Calculated properties

| Formula | Space group | Case | Theory | Interatomic distance of the most elongated Al-N neighbor pair at 17.5% applied shear strain [Å] | Interatomic distance of the most elongated Al-N neighbor pair at 21% applied shear strain [Å] | Interatomic distance of the most elongated Al-N neighbor pair at 24.5% applied shear strain [Å] | Interatomic distance of the most elongated Al-N neighbor pair at 26.2% applied shear strain [Å] | Interatomic distance of the most elongated Al-N neighbor pair at 28% applied shear strain [Å] |
|---|---|---|---|---|---|---|---|---|
| AlN | P6₃mc | ordered alloy formed by replacing 1 out of every 6 Al atoms with Ga, WZ structure, P31m Al₅GaN₆ cell, charge state q = 0, (101̄0)[1̄21̄0] shear loading, other σij = 0 | r2SCAN | 1.933 | 1.939 | 1.943 | 1.945 | 1.946 |